Simulation summary

Ti$_{11}$Ni$_4$Ga$_9$ [No. 65] | r²SCAN | Bader partial charge averaged over Ti sites 1.15 e | Bader partial charge averaged over Ni sites -1.28 e | Bader partial charge averaged over Ga sites -0.84 e
Ce3RuSn6 [Cmcm] | r²SCAN | Bader partial charge averaged over Ce sites 1.38 e | Bader partial charge averaged over Ru sites -1.01 e | Bader partial charge averaged over Sn sites -0.52 e
K5Mn2S6 [C2/c] | r2SCAN+rVV10 | Bader partial charge averaged over K sites 0.82 e | Bader partial charge averaged over Mn sites 1.19 e | Bader partial charge averaged over S sites -1.08 e
K$_4$OI$_2$ [No. 139] | r2SCAN+rVV10 | Bader partial charge averaged over K sites 0.79 e | Bader partial charge averaged over O sites -1.52 e | Bader partial charge averaged over I sites -0.83 e